crystal & space group & functional & result \\
\hline
Hg2ZnSTe2 & P3m1 & Stillinger-Weber (force field) & C44 17.55 GPa; Hill-averaged Poisson ratio 0.346; aggregate compressional wave velocity V$_{P}$ 3.214 km/s; aggregate shear-wave velocity V$_{S}$ 1.558 km/s; Debye characteristic temperature from elastic data 170.2 K \\
InPt$_{2}$Y$_{2}$ & No. 127 & PET-MAD-S 1.6 (machine-learned potential) & C44 45.05 GPa; Hill-averaged Poisson ratio 0.335; aggregate compressional wave velocity V$_{P}$ 3.642 km/s; aggregate shear-wave velocity V$_{S}$ 1.816 km/s; Debye characteristic temperature from elastic data 216.3 K \\
Zn$_{3}$Rh$_{4}$Sb & No. 139 & PET-OMAD-S (machine-learned potential) & C44 92.22 GPa; Hill-averaged Poisson ratio 0.321; aggregate compressional wave velocity V$_{P}$ 5.075 km/s; aggregate shear-wave velocity V$_{S}$ 2.605 km/s; Debye characteristic temperature from elastic data 361.2 K \\
WTaCN & No. 187 & PET-OMAD-S (machine-learned potential) & C44 197.8 GPa; Hill-averaged Poisson ratio 0.245; aggregate compressional wave velocity V$_{P}$ 6.309 km/s; aggregate shear-wave velocity V$_{S}$ 3.668 km/s; Debye characteristic temperature from elastic data 552.4 K \\
InCs$_{2}$Cl$_{5}$ & No. 107 & SG4 & C44 4.01 GPa; Hill-averaged Poisson ratio 0.302; aggregate compressional wave velocity V$_{P}$ 2.004 km/s; aggregate shear-wave velocity V$_{S}$ 1.067 km/s; Debye characteristic temperature from elastic data 106.7 K \\
Sn$_{3}$TiSc$_{2}$Na$_{2}$O$_{12}$ & No. 146 & MACE-MPA-0 (machine-learned potential) & C44 70.38 GPa; highest zone-center phonon frequency of the computed cell 723.8 cm⁻¹; energy relative to the composition-weighted average of NaScTi$_{2}$O$_{6}$ and NaScSn$_{2}$O$_{6}$ in their R3 forms 2.080 meV per atom; Hill-averaged Poisson ratio 0.283; aggregate compressional wave velocity V$_{P}$ 6.837 km/s; aggregate shear-wave velocity V$_{S}$ 3.760 km/s \\
CaCsHF$_{2}$ & No. 123 & PBEsol & C44 21.44 GPa; Hill-averaged Poisson ratio 0.238; aggregate compressional wave velocity V$_{P}$ 4.471 km/s; aggregate shear-wave velocity V$_{S}$ 2.623 km/s; Debye characteristic temperature from elastic data 328.6 K \\
BiSrBaAt & No. 160 & PET-MAD-S 1.6 (machine-learned potential) & C44 15.25 GPa; Hill-averaged Poisson ratio 0.257; aggregate compressional wave velocity V$_{P}$ 2.550 km/s; aggregate shear-wave velocity V$_{S}$ 1.458 km/s; Debye characteristic temperature from elastic data 134.6 K \\
InPt$_{2}$S$_{3}$ & No. 164 & SevenNet-l3i5 (machine-learned potential) & C44 13.97 GPa; Hill-averaged Poisson ratio 0.324 \\
GaIn$_{6}$As$_{7}$ & No. 160 & PET-OMat-S (machine-learned potential) & C44 23.35 GPa; Hill-averaged Poisson ratio 0.270; Vickers hardness H$_{V}$ from an empirical formula 4.001 GPa \\
ZnSc$_{4}$ & No. 139 & PET-OMat-S (machine-learned potential) & C44 41.78 GPa; Hill-averaged Poisson ratio 0.284; aggregate compressional wave velocity V$_{P}$ 5.075 km/s; aggregate shear-wave velocity V$_{S}$ 2.787 km/s; Debye characteristic temperature from elastic data 327.6 K \\
Cd$_{2}$CaTeO$_{6}$ & No. 146 & SevenNet-0 (machine-learned potential) & C44 46.52 GPa; highest zone-center phonon frequency of the computed cell 646.5 cm⁻¹; Hill-averaged Poisson ratio 0.316; aggregate compressional wave velocity V$_{P}$ 5.382 km/s; aggregate shear-wave velocity V$_{S}$ 2.792 km/s; Debye characteristic temperature from elastic data 388.7 K \\